Simulation summary

Formula  Method  Remark  Energy barrier for the surface reaction from the adsorbed initial state [eV]  ETS relative to the gas-phase reactant [eV]
cyclo[CH(CH2CH3)CH2CH2CH2CH2CH2]* → cyclo[C(CH2CH3)CH2CH2CH2CH2CH2]* + H* on Mo(111)  rev-vdW-DF2  this method missed its lab check  0.55  -0.20
the reaction RuO2* → RuO* + O* on Ru(10-15)  RPBE//rev-vdW-DF2  -  0.41  -4.76